Simulation summary

Formula, System, Method, Remark, Result
gas-phase ion-pair formation e⁻ + Ti(C5Me5)H3 → Ti(C5Me5)H2⁺ + H⁻ + e⁻, -, B2GP-PLYP-D3(BJ)//ωB97X-D3(BJ), not checked against measurements, thermochemical threshold energy at 0 K 8.29 eV
amorphous Ga-Zn oxide (Ga:Zn = 1:5), "O atom (bonded to 2 Ga and 1 Zn; 2.86 Å from the defect) at interstitial H (charge -1; as H on metal; nearest metals Zn at 1.7 Å, Zn at 1.8 Å, Zn at 2.9 Å, Zn at 3.0 Å and Ga at 3.1 Å)", LAK on r2SCAN geometries, such values missed their lab check; a learned potential made the glass; usually not the lowest form at this charge, quadrupole coupling C_Q of ¹⁷O 5.02 MHz